{"formula": "non-crystalline In–Ga–Zn oxide with [In]:[Ga]:[Zn] = 3:2:1", "case": "Ga atom (neighbours O at 1.85, 1.85 and 1.90 Å; nearest metal Ga at 3.03 Å; 2.02 Å from the defect) with the most spin in its sphere at an O vacancy holding one H (charge 0; as H on metal; the missing O was bonded to 2 In, 1 Ga and 1 Zn; nearest metals Zn at 1.9 Å, Ga at 2.0 Å, In at 2.5 Å, In at 3.0 Å and In at 3.6 Å)", "xc": "HSE06 on r2SCAN geometries", "remark": "a learned potential made the glass; it may ionize in a larger cell; this form is never the stable one in HSE06", "s-channel spin population in the atom's projector augmented-wave sphere [electrons]": 0.137, "np↑ − np↓ within the atomic PAW sphere [electrons]": 0.107, "local d spin magnetization in the PAW sphere [electrons]": 0.009}
{"formula": "missing Si atom near the SiO2/4H-SiC(11-20) interface", "case": "6.8 Å past interface 1 into 4H-SiC, position bonded to 4 carbon atoms", "xc": "r²SCAN", "remark": "one site in one model; a metastable level in HSE06; the defect moves or rebonds away from this site; the same calculation in HSE06 missed its lab check", "ε(+1/-1) − E_VBM, 4H-SiC [eV]": 1.47}
{"formula": "GaN", "case": "Al–Be defect pair (Al_Ga–Be_Ga), charge 0, spin 1/2, about Cs symmetry, nucleus: N with 1 Al at 1.89 Å and 2 Ga at 1.94 Å, with the most spin", "xc": "r2SCAN on HSE06 geometries", "¹⁴N nuclear quadrupole coupling constant [MHz]": 4.33, "Voronoi spin population of the atom [electrons]": 0.735}
{"formula": "monoclinic Ga2O3", "case": "F–vacancy defect pair (F_O–v_Ga), charge -1, spin 1/2, on the Ga site with 4 O at a mean 1.84 Å and the O site with 3 Ga at a mean 1.91 Å, about Cs symmetry, nucleus: F with 2 Ga at 1.95 to 1.96 Å, part of the defect, 7.44 Å from the atom with the most spin", "xc": "PBEsol on HSE06 geometries", "Voronoi spin population of the atom [electrons]": 0.000}